triclinic In5Ga3O12 (P1)
functional: DFT-PBE
energy of mixing from In2O3 and Ga2O3 in the Pbcn structure: 14.29 meV/atom